| formula | space group | method | shear modulus [GPa] | Young's modulus [GPa] |
|---|---|---|---|---|
| Th2GeSi | Cm | r2SCAN meta-GGA | 44 | 115 |